1. Zr2TiSi2 in P4/mbm: PET-OMAD-S (machine-learned potential) elastic constant C44 99.28 GPa, highest zone-centre vibration of the computed cell 414.2 cm⁻¹, energy of mixing from Ti3Si2 and Zr3Si2 in the P4/mbm structure -10.75 meV/atom, Poisson's ratio (Hill average) 0.268, longitudinal speed of sound in a polycrystal 6.368 km/s, transverse speed of sound in a polycrystal 3.586 km/s
2. B-Ta2O5 in C2/c, Mo substituting for Ta, 25% Mo: DD-r²SCANH calculated gap between filled and empty levels 2.209 eV, net spin moment of the cell 1 μB, largest spin moment on one atom 0.847 μB
3. wolframite-type FeVO4 in P2/c, neutral O interstitial, 24-atom cell: PBEsol+DMFT (remark: not the ground state) largest lasting moment of a d shell in the paramagnet 4.612 μB, largest instantaneous moment of a d shell 4.653 μB
4. MgHfZn2 in Fm-3m, Au replacing Zn (Au_Zn), 1 of 16 replaced: GAM density of states within about 0.4 eV of the Fermi level 0.344 states/eV per atom
5. BaReF6 in R-3m, (11-20) face, 11.2-Å-thick slab: r2SCAN largest spin moment on one atom 1.762 μB
6. VW2Cr3 in P4/mmm, (110) surface, 8.4 Å film: TASK density of states within about 0.2 eV of the Fermi level 0.740 states/eV per atom
7. Mg4AlSn in P4/mmm, (101) surface, 15.4 Å film: r2SCAN (remark: doubtful) density of states within about 0.2 eV of the Fermi level 0.342 states/eV per atom
8. CaYPt2 in P4/mmm, neutral Pt-on-Ca antisite, 32-atom cell: r2SCAN mean outward shift of the defect site's first shell of neighbours -0.094 Å, largest shift of a host atom 0.171 Å
9. Cu2CrS4 in I-42m, freestanding sheet, 1L: r²SCAN+rVV10 formation energy -0.42 eV/atom
10. Nb2Ni3 in C2/m: HSE06 calculated band gap 0.00 eV
11. Fr2HCl in R-3m, Cs replacing Fr (Cs_Fr), 1 of 14 replaced: HSE06 calculated widest gap near the Fermi level 3.832 eV, calculated gap between filled and empty levels 3.832 eV
12. NbCl3Br in C2/m: DD-RSH-CAM calculated widest gap near the Fermi level 2.910 eV, calculated gap between filled and empty levels 2.910 eV
13. TiCl2 in R3m, freestanding sheet, 2 layers thick: r²SCAN+D3(BJ) electron effective mass 1.51 m_e
14. Cd8SSeTe6 in Cm: HSE06 calculated widest gap near the Fermi level 1.113 eV, calculated gap between filled and empty levels 1.113 eV
15. D022 NbAl3: PBEsol+DMFT largest lasting moment of a d shell in the paramagnet 0.088 μB, largest instantaneous moment of a d shell 1.700 μB, mass enhancement of the quasiparticles 1.084
16. SnSi3 in P3m1: HSE06 density of states within about 0.4 eV of the Fermi level 0.056 states/eV per atom
17. HfSnS4 in P3m1, Lu replacing Hf (Lu_Hf) (site 1 of 2), 1 of 6 replaced: HSE06+D3(BJ) (remark: doubtful) substitution energy 0.88 eV
18. Mg3AuAg2 in P4/mmm, (101) face, 9.3-Å-thick slab: HSE06 calculated band gap 0.00 eV
19. Sn2Si5Ge7 in I-4m2, As substituting for Ge (site 1 of 4), 1 in 14: r2SCAN lattice constant a 4.049 Å, lattice constant c 39.76 Å, mean distance from the doped site to its 4 nearest neighbours 2.453 Å, change in volume per atom 0.198 %
20. In3AlSb4 in C2/m, (100) surface, 14.0 Å film: LDA calculated band gap 0.00 eV
21. CsPd2F5 in C2/m, neutral native F interstitial (F_i), 32-atom supercell, referenced to the pure elements: PBEsol (remark: doubtful: it relaxed to a cell whose proportions differ from the given one's by over 8%) formation energy -1.28 eV
22. NiAu in P4/nmm, (101) face, 10.4-Å-thick slab: PBEsol surface energy 1.60 J/m2
23. RuAl6Si2 in P-62m, (10-10) face, 17.5-Å-thick slab: MS1 calculated band gap 0.00 eV
24. Zn2Sn2As3Sb in C2, Au replacing Zn (Au_Zn), 1 of 8 replaced: N12 (remark: doubtful: it includes the strain energy of another functional's geometry) substitution energy 0.76 eV